PBEsol gives a Co atom occupying a Si lattice site (next to 4 Si) in CSi₃ [P4̄m2, #115] (substituted fraction x = 1/24) a ⟨d⟩ from the doped site to its 4 NNs of 2.325 Å and a relative change in volume per atom of -6.962 %.
PBEsol gives a (100)-oriented surface of ordered CdSe₀.₄Te₀.₆ [I4̄m2, #119] (6.7-Å-thick slab) a surface energy of 0.31 J m⁻².
PBEsol gives a (010)-oriented surface of AgPS₃ [C2/m, #12] (13.5-Å-thick slab) an IP of 5.43 eV.
PBEsol gives a Bi atom occupying a Mo lattice site (site 2 of 2) in delta3-MoN (substituted fraction x = 1/16) a DOS within ~0.4 eV of EF of 0.455 states/eV per atom.
PBE predicts that a (112̄0)-oriented surface of In₂GaAs₂Sb [P3m1, #156] (8.6-Å-thick slab) has an IP of 4.74 eV.
PBE predicts that a (112̄0)-oriented surface of Li₂NbBiO₆ [R3̄, #148] (5.3-Å-thick slab) has a surface energy of 0.74 J m⁻².
PBE gives a sheet of Bi3Sb3SeS2Te6 (remark: doubtful) an IP of 4.90 eV.
HSE06 predicts that a (11-20) film of InAlN2 (about 8 Å thick (on the ordered crystal's own axes), with Ga for the outermost In) has a calculated smallest valence-to-conduction band gap at the same k-point of 2.472 eV.
AM05 predicts that O substituting for C (next to 2 Nb and 4 Ta) in TaNbCN [Pm] (12.5% O) has a DOS within ~0.4 eV of EF of 0.430 states/eV per atom.
PBEsol gives TaCr2 [P63/mmc] a length of lattice vector a of 4.839 Å, a c-axis lattice parameter of 7.965 Å, a D_calc of 11.72 g cm⁻³, a mean NN distance of 2.535 Å and an average distance from Ta to its 16 nearest neighbors of 2.874 Å. Experiment gives it a = 4.925, c = 8.062 Å (C14) and a density of 11.2 g/cm³ (C14).
PBE gives Zn₄S₃O [P4̄3m, #215] a G_VRH of 34.10 GPa, an aggregate Young's modulus Y (VRH) of 89.54 GPa, a ΔE_mix vs. F4̄3m ZnO and F4̄3m ZnS of 67.70 meV atom⁻¹, a Hill-averaged Poisson ratio of 0.313, a polycrystalline longitudinal sound velocity of 5.390 km s⁻¹ and a S-wave velocity of the polycrystalline material of 2.813 km s⁻¹.
LDA+U gives an In atom occupying a Sn lattice site in CuSnF₆ [P1̄, #2] (substituted fraction x = 1/4) a calculated HOMO-LUMO gap of 0.000 eV.